DFT results

transition-state theory on rev-vdW-DF2//r²SCAN+rVV10 gives the reaction C6H11O* + H2 → C6H12O + H* at a full inhibitor layer of 3-hexyne (bound by hexyne + H* → C6H11*; 2.7 per nm²) on amorphous TiO2 with 4.1 OH per nm² (1.46 nm² cell, gas at 10 Pa) (remark: r2SCAN+rVV10 missed its lab check on layers' densities and losses; one patch of a glass that a learned potential made) an Arrhenius activation energy referenced to the adsorbed state at 250 °C of 1.55 eV, a log10(k/s⁻¹) from the adsorbed state at 250 °C of -4.9, a log10(k_−1/s⁻¹) for the reverse step at 250 °C of 11.6, an Arrhenius activation energy of the gaseous product's desorption step, 250 °C of 0.69 eV, a decadic logarithm of the rate constant for release of the gaseous product from the surface in s⁻¹ at 250 °C of 11.5 and a lg of the reactive collision probability at the surface at 250 °C of -18.2.
transition-state theory on optB88-vdW//r²SCAN+rVV10 gives the reaction [C5HF6O2]* + Mo(CO)6 → [C5HF6O2]Mo(CO)5* + CO at a full inhibitor layer of hexafluoroacetylacetone (enol) (bound by Hhfac → C5HO2F6* + ½ H2; 2.0 per nm²) on clean W(110) surface (1.48 nm² periodic slab, gas held at 10 Pa) (remark: not checked against measurements; from a constrained structure, not a true saddle; the top may be a constrained point on the way into the layer; with estimated vibrations) an Arrhenius activation energy referenced to the adsorbed state at 250 °C of 1.21 eV, a log10(k/s⁻¹) from the adsorbed state at 250 °C of 1.9, a log10(k_−1/s⁻¹) for the reverse step at 250 °C of 8.9 and a lg of the reactive collision probability at the surface at 250 °C of -9.6.
transition-state theory on ωB97M-V//r²SCAN+rVV10 predicts that the reaction O-H* + Ru(EtCp)2 → O-Ru(EtCp)* + EtCpH (Ru(EtCp)2 = bis(ethylcyclopentadienyl)ruthenium) at a full inhibitor layer of butanethiol (bound by BuSH + OH* → C4H9S* + H2O; 3.1 per nm²) on amorphous Ta2O5 with 4.7 OH per nm² (1.27 nm² cell, gas at 10 Pa) (remark: not checked against measurements; from a constrained structure, not a true saddle; one patch of a glass that a learned potential made; the slab has a lower form; with estimated vibrations) has an Arrhenius activation energy referenced to the adsorbed state at 250 °C of 1.65 eV, a log10(k/s⁻¹) from the adsorbed state at 250 °C of -3.8 and a lg of the reactive collision probability at the surface at 250 °C of -13.9.
transition-state theory on HSE06-D3(BJ)//r²SCAN+rVV10 predicts that the reaction O-H* + ZrCl4 → O-ZrCl3* + HCl at a full inhibitor layer of (dimethylamino)trimethylsilane (bound by SiMe3(NMe2) + H* → SiC3H9* + C2H7N; 2.8 per nm²) on amorphous SiO₂ film surface with an areal OH density of 4.1/nm² (1.45 nm² periodic slab, gas held at 10 Pa) (remark: not checked against measurements; one patch of a glass that a learned potential made; the slab has a lower form; with estimated vibrations) has an Arrhenius activation energy referenced to the adsorbed state at 250 °C of 1.22 eV, a log10(k/s⁻¹) from the adsorbed state at 250 °C of -0.6, a log10(k_−1/s⁻¹) for the reverse step at 250 °C of 10.5 and a lg of the reactive collision probability at the surface at 250 °C of -11.3.
transition-state theory on rev-vdW-DF2//r²SCAN+rVV10 gives the reaction [C2H3O2]* + HfCl4 → Cl* + [C2H3O2]HfCl3* at a full inhibitor layer of acetic acid (bound by AcOH + OH* → C2H3O2* + H2O; 6.7 per nm²), less one molecule per cell, on amorphous HfO₂ film surface with an areal OH density of 6.7/nm² (1.19 nm² periodic slab, gas held at 10 Pa) (remark: not checked against measurements; an unconfirmed saddle; one patch of a glass that a learned potential made; with estimated vibrations) an Arrhenius activation energy referenced to the adsorbed state at 250 °C of 1.37 eV, a log10(k/s⁻¹) from the adsorbed state at 250 °C of -0.1 and a log10 of the forward turnover frequency in s⁻¹ at 250 °C, neglecting the reverse reaction of -1.0.
transition-state theory on r²SCAN+rVV10 gives the reaction SiMe2(C2H4CF3)(NMe2) → C7H15F3NSi* + H* (by C-H scission; SiMe2(C2H4CF3)(NMe2) = (dimethylamino)dimethyl(3,3,3-trifluoropropyl)silane) on bare Ru(0001) (1.01 nm² cell, gas at 10 Pa) (remark: this method missed its lab check on sticking probabilities; crowded by its periodic images) an Arrhenius activation energy referenced to the adsorbed state at 250 °C of 0.19 eV, a log10 of the pre-exponential factor for the reaction from the adsorbed state in s⁻¹ at 250 °C of 12.3, a log10(k/s⁻¹) from the adsorbed state at 250 °C of 10.5, a log10(k_−1/s⁻¹) for the reverse step at 250 °C of 2.6 and a lg of the reactive collision probability at the surface at 250 °C of 0.0.
transition-state theory on r²SCAN+rVV10 gives the reaction O-H* + Hf(OiPr)4 → O-Hf(OiPr)3* + iPrOH (Hf(OiPr)4 = tetraisopropoxohafnium) on β-Si₃N₄(0001) with surface group densities of 6.0 nm⁻² (OH) and 6.0 nm⁻² (NH) (1.50 nm² periodic slab, gas held at 10 Pa) (remark: this method missed its lab check on sticking probabilities; the slab has a lower form) an Arrhenius activation energy referenced to the adsorbed state at 250 °C of 0.32 eV, a log10 of the pre-exponential factor for the reaction from the adsorbed state in s⁻¹ at 250 °C of 12.7, a log10(k/s⁻¹) from the adsorbed state at 250 °C of 9.7, a log10(k_−1/s⁻¹) for the reverse step at 250 °C of 10.3 and a lg of the reactive collision probability at the surface at 250 °C of 0.0.
transition-state theory on rev-vdW-DF2//r²SCAN+rVV10 predicts that the reaction C6H6 → C6H5* + H* (by C-H scission) on clean Cu(111) surface (0.88 nm² periodic slab, gas held at 10 Pa) (remark: this method missed its lab check on sticking probabilities) has an Arrhenius activation energy referenced to the adsorbed state at 250 °C of 1.49 eV, a log10(k/s⁻¹) from the adsorbed state at 250 °C of -1.7, a log10(k_−1/s⁻¹) for the reverse step at 250 °C of 7.2 and a lg of the reactive collision probability at the surface at 250 °C of -12.3.
transition-state theory on optB88-vdW//r²SCAN+rVV10 predicts that the reaction IiPr → C9H15N2* + H* (by C-H scission; IiPr = 1,3-diisopropylimidazol-2-ylidene) on clean Mo(110) surface (1.12 nm² periodic slab, gas held at 10 Pa) (remark: r2SCAN+rVV10 missed its lab check on sticking probabilities) has an Arrhenius activation energy referenced to the adsorbed state at 250 °C of 0.66 eV, a log10(k/s⁻¹) from the adsorbed state at 250 °C of 6.0, a log10(k_−1/s⁻¹) for the reverse step at 250 °C of 2.6 and a lg of the reactive collision probability at the surface at 250 °C of 0.0.
transition-state theory on HSE06-D3(BJ)//r²SCAN+rVV10 gives the reaction O-[C3H9Si]* + Mo(NtBu)2(NMe2)2 → O-Mo(NtBu)2(NMe2)* + [C3H9Si]NMe2 (Mo(NtBu)2(NMe2)2 = bis(tert-butylimido)bis(dimethylamido)molybdenum) at a full inhibitor layer of (dimethylamino)trimethylsilane (bound by SiMe3(NMe2) + H* → SiC3H9* + C2H7N; 2.7 per nm²) on amorphous Al₂O₃ film surface with an areal OH density of 7.2/nm² (1.11 nm² periodic slab, gas held at 10 Pa) (remark: not checked against measurements; crowded by its periodic images; one patch of a glass that a learned potential made; the slab has a lower form; with estimated vibrations) an Arrhenius activation energy referenced to the adsorbed state at 250 °C of 2.43 eV and a log10(k/s⁻¹) from the adsorbed state at 250 °C of -13.2.
transition-state theory on optB88-vdW//r²SCAN+rVV10 gives the reaction [C4H3S]* + Ru(tmm)(CO)3 → [C4H3S]Ru(tmm)(CO)2* + CO (Ru(tmm)(CO)3 = tricarbonyl(trimethylenemethane)ruthenium) at a full inhibitor layer of thiophene (bound by thiophene → C4H3S* + ½ H2; 3.9 per nm²), less one molecule per cell, on bare TiN(100) slab (1.78 nm² periodic slab, gas held at 10 Pa) (remark: not checked against measurements; an unconfirmed saddle; with estimated vibrations) an Arrhenius activation energy referenced to the adsorbed state at 250 °C of 2.06 eV, a log10(k/s⁻¹) from the adsorbed state at 250 °C of -6.7 and a lg of the reactive collision probability at the surface at 250 °C of -11.8.
transition-state theory on rev-vdW-DF2//r²SCAN+rVV10 gives the reaction [C4H9S]* + MoCl5 → Cl* + [C4H9S]MoCl4 at a full inhibitor layer of butanethiol (bound by BuSH + OH* → C4H9S* + H2O; 4.1 per nm²), less one molecule per cell, on OH-terminated a-WO₃ (4.1 OH/nm²) as a model for tungsten native oxide (1.46 nm² periodic slab, gas held at 10 Pa) (remark: not checked against measurements; from a constrained structure, not a true saddle; one patch of a glass that a learned potential made; with estimated vibrations) an Arrhenius activation energy referenced to the adsorbed state at 400 °C of 1.44 eV, a log10(k/s⁻¹) from the adsorbed state at 400 °C of 2.5 and a lg of the reactive collision probability at the surface at 400 °C of -6.5.
transition-state theory on r²SCAN+rVV10 predicts that the reaction [C6H6N]* + HfCl4 → Cl* + [C6H6N]HfCl3 at a full inhibitor layer of aniline (bound by aniline + OH* → C6H6N* + H2O; 4.2 per nm²) on OH-covered Cu₂O(100) (5.6 bridging OH per nm²), a model for native Cu oxide (1.43 nm² periodic slab, gas held at 10 Pa) (remark: not checked against measurements; from a constrained structure, not a true saddle; with estimated vibrations) has an Arrhenius activation energy referenced to the adsorbed state at 250 °C of 1.35 eV, a log10 of the pre-exponential factor for the reaction from the adsorbed state in s⁻¹ at 250 °C of 12.5, a log10(k/s⁻¹) from the adsorbed state at 250 °C of -0.5 and a lg of the reactive collision probability at the surface at 250 °C of -13.2.